amorphous In-Ga oxide (In:Ga = 2:1), O atom (bonded to 2 In and 1 Ga at 1.87 to 2.14 Å) (the lower in coupling of 2 such), defect-free, quenched sample 8 by LAK on r2SCAN geometries (remark: such values missed their lab check; a learned potential made the glass) => C_Q(¹⁷O) 3.19 MHz
the reaction Mo(CH2CHCH2)Cp(CO)2* → Mo(CH2CCH2)Cp(CO)2* + H* on Mo(321) precovered with 1.8 (Cp) per nm², 1.67 nm² cell by r2SCAN+rVV10//rev-vdW-DF2 (remark: the same calculation in rev-vdW-DF2 missed its lab check on clean surfaces' barriers; the clean surface was searched harder than the layer; it binds differently on the clean surface) => transition-state destabilization relative to the clean surface, both energies referenced to the gas (positive = less stable) 0.93 eV
Cu (Fm$\bar{3}$m), brittle cleavage along a (100) sheet of Be solutes occupying Cu lattice sites, 3.92 Be per nm² or 1 per 4 primitive cells of the plane, neutral cell, cut between atomic planes 1.79 Å apart by r2SCAN => decohesion energy without relaxation at a separation of 0.25 Å beyond the equilibrium interplanar spacing 0.248 J m-2, decohesion energy without relaxation at a separation of 0.45 Å beyond the equilibrium interplanar spacing 0.664 J m-2, decohesion energy without relaxation at a separation of 0.59 Å beyond the equilibrium interplanar spacing 0.994 J m-2, decohesion energy without relaxation at a separation of 0.65 Å beyond the equilibrium interplanar spacing 1.138 J m-2, decohesion energy without relaxation at a separation of 0.9 Å beyond the equilibrium interplanar spacing 1.709 J m-2, decohesion energy without relaxation at a separation of 1.4 Å beyond the equilibrium interplanar spacing 2.573 J m-2
tetragonal (P42/nmc) ZrO2 with Sn on 6.25% of the cation sites, clamped to the polar phase's (001) plane at 0% biaxial strain, in its own lowest orientation, one quasi-random Zr30Sn2O64 cell by r2SCAN+rVV10 (remark: this method missed its lab check) => average low-frequency dielectric constant at constant strain 55.0, strain-clamped static relative permittivity normal to the film, fourfold axis perpendicular to the film normal 77.8, lowest principal low-frequency permittivity at constant strain, electronic plus ionic 17.9, intermediate principal value of the clamped static dielectric tensor 62.4, ε$_{max}$^S (static, largest principal value) 84.8
Sb_6 cluster on the clean InP(110) surface, lowest form found, unreacted with the surface by r2SCAN+rVV10 (remark: this method missed its lab check) => energy released per atom when isolated adatoms aggregate into the cluster (positive if exothermic) 0.86 eV, E_(N−1) + E$_{1}$ − E$_{N}$ (adsorbed clusters and isolated adatom) 1.44 eV, E$_{bind}$ per atom, free-atom reference (positive = stable) 2.89 eV, ΔE of fission into supported clusters of size 4 and 2 1.30 eV, ΔE of fission into supported clusters of size 3 and 3 1.85 eV
α-Al2O3 (R-3c), interstitial W, net spin 1 μB at charge +5 and 0 μB at charge +4 by HISS (remark: one charge is never the lowest (negative U); the same atoms are lower as another defect; it has rearranged away from the named sites; an unsure charge correction) => ΔQ (+5/+4) 4.83 amu^½ Å, maximum ionic displacement between the +5 and +4 charge states 0.86 Å
(2×1) Ge(100) with one hydrogen atom chemisorbed on each atom of the surface dimers, etch step (*Ge)GeCl3 → *GeCl + GeCl2(g) (GeCl2 leaving; once the site has reacted with 2 HCl), 1.28 nm² cell by transition-state theory on rev-vdW-DF2//r2SCAN+rVV10 (remark: r2SCAN+rVV10 missed its lab check on barriers; the products lie above the transition state) => log10 of the barrier-crossing rate constant in s⁻¹ at 25 °C 4.2, log10 of the barrier-crossing rate constant in s⁻¹ at 250 °C 8.2, log10 of the barrier-crossing rate constant in s⁻¹ at 600 °C 10.3
Si(100)-(2×1) surface with all dimers doubly occupied by H (one per dimer atom), one impact of a neutral 50 eV Ar atom, incident at 75° from the normal, on a line that passes 1.61 Å from H 1.4 Å above the top and 0.75 Å from H 1.4 Å above the top, slab at 0 K by r2SCAN molecular dynamics (remark: one trajectory, not a mean) => kinetic energy of the atoms remaining in or on the target in the last MD frame (349 fs) 4.66 eV, final potential energy gain after 349 fs 6.03 eV, time-integrated power lost through damping to the surrounding solid at the end of the 349 fs trajectory 3.20 eV